Computed values

1. orthorhombic Cu2SiS3 (Cmc2_1, orthorhombic), (100) facet, 16.2 Å thick film: HSEsol ionization potential 5.92 eV